Simulation summary

1. trigonal F6LiRu (P312, No. 149), +1% biaxial strain in the (11-20) plane: QSGW calculated energy band gap 6.74 eV
2. trigonal Ir2Zn3 (P-3m1, No. 164): HSE06 calculated energy band gap 0.00 eV
3. trigonal AgAuTe2 (P3m1, No. 156): HSEsol+SOC calculated energy band gap 0.00 eV
4. rhombohedral AsIn5N2P2 (R3m, No. 160): LDA calculated energy band gap 0.00 eV